the gas-phase dissociative electron attachment e⁻ + FeCp(OH) → FeCp⁻ + OH was studied in CCSD(T)//ωB97X-D3(BJ) (remark: not checked against measurements), where its thermochemical threshold energy at 0 K equals 3.80 eV. Within HSE06 on r²SCAN geometries, a Zn atom (bonded to 4 O; 2.17 Å from the defect) at an O vacancy (charge +2; the missing O was bonded to 1 Ga and 2 Zn; nearest metals Zn at 2.0 Å, Ga at 2.0 Å, Zn at 2.2 Å, Ga at 3.2 Å and Zn at 3.2 Å) in amorphous GaZnO_x (Ga/Zn = 1/2) (remark: such values missed their lab check; a learned potential made the glass; includes a lasting rearrangement of the glass) is found to have a quadrupole coupling C_Q of ⁶⁷Zn of 19.5 MHz. A substitutional Ni impurity at the Mg site in orthorhombic MgZnO2 in Pmc21 (atomically ordered alloy) was studied in r²SCAN with HSE06 band edges (remark: a further charge may be stable; this method missed its lab check), where its highest stable charge equals 1 e and its lowest stable charge equals 0.00 e. Within r²SCAN+rVV10//rev-vdW-DF2, the decomposition of N2H4* to NH2NH* + H* on the (10-15) surface of ruthenium precovered with ethylbenzene at 1.8 molecules per square nanometer (1.69 nm² cell, PhEt: ethylbenzene) (remark: the same calculation in rev-vdW-DF2 missed its lab check on clean surfaces' barriers) is found to have an activation barrier from the adsorbed reactant of 0.71 eV and a reverse activation barrier from the separately adsorbed products of 1.65 eV.